Simulation summary

Q: What does HSE06, of the electrons alone, at long wavelengths give for cubic Li2Pb2O3 (I213)?
A: The birefringence is 0.000 and the refractive index is 2.401.

Task: estimate the r²SCAN, of the electrons alone, at long wavelengths result for hexagonal tantalum dioxide bromide (P6/mmm).
Answer: birefringence 0.173 and refractive index 1.836

Q: What does r²SCAN, of the electrons alone, at long wavelengths give for orthorhombic PbHfF6 (Cmme)?
A: The birefringence is 0.019 and the refractive index is 1.685.

Task: estimate the HSE06, on the structure from r²SCAN, of the electrons alone, at long wavelengths result for monoclinic Sr2Ru3O8 (C2/m).
Answer: birefringence 0.643 and refractive index 2.283

Measurements on GeO2 (P42/mnm) find a refractive index of 2.016 (crystalline, 6-coordinated Ge, at 589 nm, mean over crystal directions if anisotropic). Measurements on GeO2 (hexagonal, P3121) find a size of the birefringence of 0.04.
Q: What does B3LYP, of the electrons alone, at long wavelengths give for rutile germanium oxide?
A: The birefringence is 0.089 and the refractive index is 1.984.

Task: estimate the HSE06, of the electrons alone, at long wavelengths result for GeBO3 (R-3).
Answer: birefringence 0.073 and refractive index 1.974

Q: What does HSE06, of the electrons alone, at long wavelengths give for calcite-type thulium orthoborate?
A: The birefringence is 0.076 and the refractive index is 1.752.

Q: What does r²SCAN, of the electrons alone, at long wavelengths give for Sc6WO12 (R-3)?
A: The birefringence is 0.053 and the refractive index is 2.226.

Q: What does HSE06, of the electrons alone, at long wavelengths give for monoclinic Cs2Hf3O6(O2) (C2/m)?
A: The birefringence is 0.090 and the refractive index is 1.745.

Q: What does r²SCAN, of the electrons alone, at long wavelengths give for orthorhombic SrHgSiS4 (Pnn2)?
A: The birefringence is 0.269 and the refractive index is 2.298.

Measurements on TiO2 (P42/mnm) find a size of the birefringence of 0.287 (rutile, at 589 nm) and a refractive index of 2.58 (rutile, single crystal, at 633 nm).
Task: estimate the r²SCAN+U, of the electrons alone, at long wavelengths result for rutile (titania).
Answer: birefringence 0.214 and refractive index 2.578

Task: estimate the r²SCAN, of the electrons alone, at long wavelengths result for monoclinic Li2TiS3 (C2/m).
Answer: birefringence 0.684 and refractive index 3.012

In experiments on Al2TiO5 (orthorhombic, Cmcm), the refractive index is 1.98 (at 589 nm, least principal value).
Task: estimate the r²SCAN, of the electrons alone, at long wavelengths result for triclinic aluminium titanate (P-1).
Answer: birefringence 0.156 and refractive index 1.953

Task: estimate the r²SCAN, of the electrons alone, at long wavelengths result for monoclinic CsRbHfWB2O9 (C2).
Answer: birefringence 0.021 and refractive index 1.619

Task: estimate the r²SCAN, of the electrons alone, at long wavelengths result for tetragonal Pb4MgSeS4 (I4/m).
Answer: birefringence 0.059 and refractive index 3.376

Q: What does HSE06, on the structure from r²SCAN, of the electrons alone, at long wavelengths give for monoclinic NiTi2O5 (C2/c)?
A: The birefringence is 0.106 and the refractive index is 2.301.

Task: estimate the r²SCAN, of the electrons alone, at long wavelengths result for monoclinic GeSiAs2 (P2/m).
Answer: birefringence 0.383 and refractive index 2.638

Task: estimate the r²SCANh, of the electrons alone, at long wavelengths result for orthorhombic SrZrSeS2 (Pnma).
Answer: birefringence 0.192 and refractive index 2.806

Task: estimate the r²SCANh, of the electrons alone, at long wavelengths result for Zn2P2S (I-4m2).
Answer: birefringence 0.077 and refractive index 2.565

Task: estimate the r²SCAN, of the electrons alone, at long wavelengths result for NaBa4Al2B8O18Cl3 (P42nm).
Answer: birefringence 0.021 and refractive index 1.662

Task: estimate the PBE0, of the electrons alone, at long wavelengths result for vaterite-type lutetium orthoborate (C2/c).
Answer: birefringence 0.016 and refractive index 1.799

Task: estimate the r²SCAN, of the electrons alone, at long wavelengths result for rhombohedral BaHf(BO3)2 (R-3).
Answer: birefringence 0.132 and refractive index 1.787

Task: estimate the HSEsol, of the electrons alone, at long wavelengths result for KScSiS4 (C2/m).
Answer: birefringence 0.313 and refractive index 2.057

Task: estimate the r²SCAN0, of the electrons alone, at long wavelengths result for orthorhombic HgSi2O5 (Pbcn).
Answer: birefringence 0.074 and refractive index 1.602